| Formula | System | Theory | Remark | Shortest O-Hf bond distance [angstrom] | Distance from O to its farthest bonded Hf neighbor [angstrom] | O–C bond length to the adsorbate [angstrom] |
|---|---|---|---|---|---|---|
| hydroxylated monoclinic HfO2(-111), with 2.3 terminal OH and 2.3 bridging OH per nm² | surface O atom (bonded to 2 Hf, and to C of the adsorbate; 0.8 Å below the adsorbate-free surface's top heavy atom) beside intact adsorbed C2H2, coverage 0.76 per nm² | r2SCAN+rVV10 | a bond of the surface opens | 2.15 | 2.19 | 1.41 |